Simulation summary

When B7N5P2 (I-4m2) is calculated with vdW-DF2, the effective mass of electrons is 1.06 m₀.

We ran rVV10 on C8H14O4 (P1) (at 1 GPa) (remark: doubtful) and found that its effective mass of electrons is 6.08 m₀.

When C6H4BrNO (P21/c) is calculated with rVV10 (remark: doubtful), the effective mass of electrons is 5.19 m₀.

We ran DFT (PBEsol) on BeCu2GeS4 (I-4) and found that its effective mass of electrons is 0.38 m₀.

When NaBaAgHfS4 (P-421m) is calculated with r2SCAN meta-GGA, the effective mass of electrons is 0.71 m₀.

We ran r2SCAN meta-GGA on B2AsP (P-4m2) and found that its effective mass of electrons is 0.33 m₀.

When KBaP (F-43m) (-2.4% biaxial strain in the (110) plane) is calculated with HSE06 hybrid DFT, the effective mass of electrons is 0.27 m₀.

When MoCl6 (P-31m) is calculated with TASK, the effective mass of electrons is 1.42 m₀.

We ran DFT-LDA on C4Br4S3 (P-1) (biaxially strained by -0.75% in the (010) plane) and found that its effective mass of electrons is 1.71 m₀.

We ran DFT (PBEsol) on lithium disulfide (LiS) (I4/mmm) and found that its effective mass of electrons is 0.56 m₀.

We ran vdW-DF-cx on Na6AsPS8 (Pm) (uniaxial [001] strain of -2%) (remark: doubtful) and found that its effective mass of electrons is 2.07 m₀.

We ran r2SCAN+D3(BJ) on Hf4SnS6Se4 (P3m1) (pressurized to 0.5 GPa) and found that its effective mass of electrons is 0.53 m₀.

When Ga2Ge2O7 (C2/c) is calculated with DFT (PBEsol), the effective mass of electrons is 0.30 m₀.

We ran HSE06+D3(BJ) on C6H6Se6 (P21/c) (in the unit cell of C6H6S6) (remark: doubtful) and found that its effective mass of electrons is 1.19 m₀.

When C10H6B2F4N4 (C2/m) (at 6 GPa) is calculated with r2SCAN+D3(BJ) (remark: doubtful), the effective mass of electrons is 3.69 m₀.

When C27H20OSe2 (P-1) is calculated with rVV10 (remark: doubtful), the effective mass of electrons is 3.56 m₀.

When Rb2NiCl5 (I4mm) is calculated with mBJ, the effective mass of electrons is 3.94 m₀.

We ran DFT-LDA on hexagonal diamond silicon (P63/mmc) (under +0.75% shear between [11-20] and [0001]) (remark: doubtful) and found that its effective mass of electrons is 0.27 m₀. In experiments on unstrained Si (phase not stated), the electron mass is 0.19 m_e (smallest effective mass).

When C4H10F4GeS2 (P21/c) is calculated with MS0 (remark: doubtful), the effective mass of electrons is 3.50 m₀.

When Cd3ZnSe4 (P-43m) (in the unit cell of Cd3ZnS4) is calculated with DFT (PBEsol), the effective mass of electrons is 0.08 m₀.

When Li3CuI4 (Amm2) is calculated with rev-vdW-DF2, the effective mass of electrons is 0.27 m₀.

When Pb2TiO3F2 (P4/nmm) is calculated with HSE06 hybrid DFT, the effective mass of electrons is 0.87 m₀.

When NaNCO (R3m) (biaxially strained by +1.2% in the (0001) plane) is calculated with DFT (PBEsol), the effective mass of electrons is 0.65 m₀.

When Cs3NbO2S2 (Imm2) (on the lattice of Cs3VO2S2) is calculated with DFT (PBEsol), the effective mass of electrons is 0.60 m₀.

We ran HSE06 hybrid DFT on Cs2LiYI6 (Fm-3m) and found that its effective mass of electrons is 0.92 m₀.

When Cd4Zn4Se7Te (P3m1) is calculated with r2SCAN meta-GGA (remark: doubtful: the gap is so narrow that the bands may be inverted), the effective mass of electrons is 0.10 m₀.

When BaAs2Cl8 (C2/m) is calculated with r2SCAN+D3(BJ), the effective mass of electrons is 1.05 m₀.

We ran r2SCAN meta-GGA on Mg2Cd5STe6 (Cm) (-1% uniaxial strain along [010]) and found that its effective mass of electrons is 0.14 m₀.

We ran vdW-DF-cx on Y4S3O4 (Amm2) (pressurized to 4.5 GPa) and found that its effective mass of electrons is 0.37 m₀.

We ran MVS on BaAgAsS4 (I-4) and found that its effective mass of electrons is 3.32 m₀.

When Rb2GeClBr5 (I4mm) is calculated with r2SCAN meta-GGA, the effective mass of electrons is 0.39 m₀.

We ran DFT (PBEsol) on Hf2N2Se (P63/mmc) and found that its effective mass of electrons is 0.42 m₀.